Computed values

wurtzite AlN (space group P63mc), Si on Al's site next to a vacancy of N, charge -1, spin 1/2, about Cs symmetry, nucleus: Al with 4 N at 1.89 to 1.91 Å, 3.33 Å from the atom with the most spin, mean of 2 alike / r2SCAN on HSE06 geometries (remark: the isotropic part lacks core polarization) / ²⁷Al Fermi contact coupling A$_{iso}$: 18.3 MHz / axial part b of the aluminum-27 hyperfine interaction (A∥ = A$_{iso}$ + 2b): 1.13 MHz
α-Al2O3 (space group R-3c), C on O's site next to Y on Al's site, charge 0, spin 1, about C1 symmetry, nucleus: Al with 5 O at 1.84 to 2.02 Å and 1 C at 2.10 Å, 2.1 Å from the atom with the most spin / DFT-HSE06 (remark: the isotropic part lacks core polarization) / ²⁷Al Fermi contact coupling A$_{iso}$: 30.8 MHz / axial part b of the aluminum-27 hyperfine interaction (A∥ = A$_{iso}$ + 2b): 5.64 MHz